Computed values

Within HSE06+BSE, RbCuC2 [P4/mmm] (remark: doubtful: the k-mesh, or the interpolation on it, may be too coarse) is found to have a binding energy of the lowest direct exciton of 0.925 eV, an energy of the lowest bright exciton of 2.425 eV and an onset of strong absorption (10 per μm) of 2.241 eV.
hafnon (HfSiO4) was studied in HSE06+BSE, where its binding energy of the lowest direct exciton equals 1.015 eV, its energy of the lowest bright exciton equals 6.630 eV and its refractive index at 589 nm with excitons equals 1.986.
Within HSE06+BSE, GaPO4 [I-4] is found to have a binding energy of the lowest direct exciton of 1.476 eV, a reflectance at 589 nm of 5.852 % and a refractive index at 589 nm of 1.638. Experiment gives GaPO4 (quartz type, P3121) a refractive index of 1.603 (at 589 nm).
Within HSE06+BSE, BaSrGaNbO6 [F-43m] (1:1 superlattice) is found to have a binding energy of the lowest direct exciton of 0.828 eV and a refractive index at 589 nm with excitons of 2.231.